Th2COTe (I-4m2); r2SCAN+rVV10; magnetic moment: 0.00 μB per atom
NiOs2O6 (P42/mnm); r2SCAN+U; energy lowering from the most stable collinear to a non-collinear spin structure: 1.6 meV per magnetic atom; energy lowering due to spin noncollinearity with the structure frozen: 2.1 meV per magnetic atom; stabilisation energy of non-coplanar magnetic order with respect to the lowest-energy planar or collinear order: 0.0 meV per magnetic atom; energy gain of the lowest magnetic state found (collinear or noncollinear) over the trial's own order: 1.6 meV per magnetic atom; angle between the nearest non-collinear spins: 97 °; net magnetization per magnetic atom after relaxation of the spin directions: 0.45 μB
HgGeBi2 (#122); r2SCAN+rVV10; mass per unit volume: 8.34 g/cm³; cohesive energy: 2.25 eV atom⁻¹; DOS(EF): 0.15 per eV per atom
Cr6Pt (#12); r2SCAN; ΔHf: 0.17 eV atom⁻¹
SrMo2O4 (I41/amd); r2SCAN+U; magnetic moment: 0.00 μB per atom
RbLiO2 (Cmme); r2SCAN; magnetic moment: 0.00 μB per atom
V2MoO4 (#74); r2SCAN+U; ΔHf: -2.16 eV atom⁻¹
LiCrS2 (#186), (0001) facet; r2SCAN; surface formation energy: 0.59 J/m²